Calculated properties

PBEsol run on In2Te3 in R-3c finished: calculated band gap = 0.0 eV [observed: In2Te3 (α, F-43m): band gap 1.2 eV (0 K)]